Calculated properties

At the r2SCAN level, a single N-for-O substitution in a low-density model of amorphous InGaZnO4 at 5.53 g/cm³ (defect charge state 0, first coordination shell of N: 2 Zn at 1.92 and 1.96 Å, 1 In at 2.15 Å) (remark: a learned potential made the glass) shows a Bader charge of that N of -1.13 e.
At the transition-state theory on r2SCAN+rVV10 level, the etch step (*Si)2(*SiH)SnF + HF(g) + H2O(g) → (*Si)2SnF2 + *SiH2 + H2O(g) (HF breaking the Sn-Si dimer bond, with H2O as the proton's relay; Sn in place of the reacting Si atom) on Si(100)-(2×1), with one H on each dimer atom (1.18 nm² cell) (remark: this method missed its lab check on barriers) shows a log10 of the rate constant in s⁻¹ for passage from the adsorbed state through the TS at 25 °C of -7.9, a log10 of the rate constant in s⁻¹ for passage from the adsorbed state through the TS at 250 °C of 0.7 and a log10 of the rate constant in s⁻¹ for passage from the adsorbed state through the TS at 600 °C of 5.2.
According to rev-vdW-DF2 on r2SCAN+rVV10 geometries, one Al atom on free-standing nanoporous graphene with a H-terminated one-ring pore (6 C atoms removed, 6 rim atoms each bonded to one H) (remark: not checked against measurements) has a trans-sheet penetration energy barrier measured from the as-landed position of 1.69 eV.
At the transition-state theory on optB88-vdW//r2SCAN+rVV10 level, methoxo(methyl)bis(methylcyclopentadienyl)hafnium adsorbed on a full inhibitor layer of acetylacetone (enol) (bound by Hacac + NH2* → C5H7O2* + NH3; 3.4 per nm²) on amorphous Si3N4 film surface with NH2 and NH site densities of 4.3 and 4.3 nm⁻², respectively (1.16 nm² supercell) (remark: not checked against measurements; one patch of a glass that a learned potential made; the slab has a lower form; with estimated vibrations) shows a molecular desorption activation energy from the local Arrhenius slope at 250 °C of 0.90 eV, a log10 of the rate coefficient for molecular desorption in s⁻¹ at 150 °C of 8.0, a log10 of the rate coefficient for molecular desorption in s⁻¹ at 250 °C of 10.1 and a log10 of the rate coefficient for molecular desorption in s⁻¹ at 350 °C of 11.5.